Ir(111), with a quarter layer of O in fcc hollows (2×2), C atom (bonded to F and 2 C, and to Ir of the surface; one of 2 alike) of intact adsorbed hexafluorobutadiene, coverage 0.98 per nm²
functional: RPBE ΔSCF on r²SCAN+rVV10 geometries
remark: not checked against measurements; at best metastable, as a reacted form is lower; a bond of the surface opens
core-level C 1s binding-energy shift (relative to C bonded to 2 C and F in gaseous C4F6, after adding the adsorbate-free surface's work function): -2.19 eV

4H-silicon carbide [#186], Ni interstitial defect, 4H polytype, charge +1, spin 1/2, about Cs symmetry, nucleus: Ni with 4 C at 1.90 to 2.07 Å and 6 Si at 2.22 to 2.37 Å, part of the defect and with the most spin
functional: HSE06
net spin on the atom (in its Voronoi cell): 0.642 electrons
net s spin on the atom (in its PAW sphere): 0.003 electrons
net p spin on the atom (in its PAW sphere): 0.005 electrons
net d spin on the atom (in its PAW sphere): 0.630 electrons